Computed values

Calculations on gaseous Ti(C11H23N2)2Cl2 (C11H23N2 has SMILES CCCCC(=NC(C)C)[N-]C(C)C) (from the crystal with space group Pccn, 4 formula units per primitive cell) with rev-vdW-DF2 yield a total dipole moment of 6.01 D, a mean Ti–Cl bond distance of 2.288 Å and a mean Ti–N bond distance of 2.102 Å.
With ωB97M-V without VV10//ωB97X-D3(BJ), we obtain for gaseous TaF4(NHMe) (name: tetrafluoro(methylamido)tantalum) a total dipole moment of 3.02 D.